- reaction Ir(acac)3* + O* → Ir(acac)2* + CH3C(O)2CHC(CH3)O* on Ir(211), acac: acetylacetonate: r²SCAN+rVV10//rev-vdW-DF2 (remark: the same calculation in rev-vdW-DF2 missed its lab check; the path may rise further; only an estimate, as no saddle converged; further bonds break past the saddle) transition-state energy relative to the separately adsorbed reactants 2.33 eV
- surface reaction CH3C(CH2)C(CH3)CH2O* + O* ⟶ CH3C(CH2)C(CH3)CHO* + OH* on the Ru(10-15) slab: RPBE//rev-vdW-DF2 transition-state energy relative to the separately adsorbed reactants 2.13 eV
- the reaction NH3* + Cl* → NH2* + HCl* on Si-terminated TaSi2(10-12): r²SCAN+rVV10//rev-vdW-DF2 (remark: the same calculation in rev-vdW-DF2 missed its lab check) transition-state energy relative to the separately adsorbed reactants 1.41 eV
- the reaction cyclo[C(C)CHCHCHCH]* + O* → cyclo[C(C)CCHCHCH]* + OH* on Rh(111): r²SCAN+rVV10//rev-vdW-DF2 (remark: the same calculation in rev-vdW-DF2 missed its lab check; the slab's lower magnetic state isn't used) transition-state energy relative to the separately adsorbed reactants 1.83 eV
- reaction Mo(N(CH3)2)* + O* → Mo(CH3NCH2)* + OH* on Mo(321): rev-vdW-DF2 (remark: this method missed its lab check) transition-state energy relative to the separately adsorbed reactants 1.23 eV
- the reaction TiBr2* + H* → TiBr* + HBr* on Al-terminated Al3Ti(110): r²SCAN+rVV10//rev-vdW-DF2 (remark: the same calculation in rev-vdW-DF2 missed its lab check) transition-state energy relative to the separately adsorbed reactants 2.14 eV
- reaction Al(CH3CH(CH2)CH3)3* + Ni(tmeda)Cl2* → Al(CH3CH(CH2)CH3)3Cl* + Ni(tmeda)Cl* on Al/Ni-terminated NiAl(110), tmeda: tetramethylethylenediamine: r²SCAN+rVV10//rev-vdW-DF2 (remark: the same calculation in rev-vdW-DF2 missed its lab check; only an estimate, as no saddle converged) transition-state energy relative to the separately adsorbed reactants 0.61 eV
- surface step Al(CH3)3* + ScI3* → Al(CH3)3I* + ScI2* on the Al/Sc-terminated (111) face of Al3Sc: r²SCAN+rVV10//rev-vdW-DF2 (remark: the same calculation in rev-vdW-DF2 missed its lab check; the saddle is only one stage's, and another may be higher; DFT didn't follow the whole path; the top lies below the separated reactants or products) transition-state energy relative to the separately adsorbed reactants 0.77 eV
- surface reaction Si2H6* + I* ⟶ SiH3SiH2* + HI* on the Cu(111) slab: r²SCAN+rVV10//rev-vdW-DF2 (remark: the same calculation in rev-vdW-DF2 missed its lab check; an adsorbate has partly split; close to its periodic image, so may depend on the cell's size; only an estimate, as no saddle converged) transition-state energy relative to the separately adsorbed reactants 1.76 eV
- the reaction Ta(N(CH3)2)3(NH)* + H* → Ta(N(CH3)2)2(NH)* + HN(CH3)2* on N-terminated ε-TaN(10-11): optB88-vdW//rev-vdW-DF2 (remark: the same calculation in rev-vdW-DF2 missed its lab check; the saddle is only one stage's, and another may be higher; a much lower path may exist; DFT didn't follow the whole path) transition-state energy relative to the separately adsorbed reactants 2.05 eV
- surface reaction CH3CH* + O* ⟶ CH2CH* + OH* on the Ni(111) slab: rev-vdW-DF2 (remark: this method missed its lab check) transition-state energy relative to the separately adsorbed reactants 1.25 eV
- the reaction TaF5* + AlCl3* → AlCl3F* + TaF4* on Al-terminated Al3Ta(110): r²SCAN+rVV10//rev-vdW-DF2 (remark: the same calculation in rev-vdW-DF2 missed its lab check) transition-state energy relative to the separately adsorbed reactants 0.29 eV